Calculated properties

formula & symmetry & case & functional & remark & substitutional energy [eV] \\
\hline
BrFILa & R3m & substitutional Te impurity at the I site, 1 of 7 replaced & optB88-vdW & doubtful: it includes the strain energy of another functional's geometry & 2.90 \\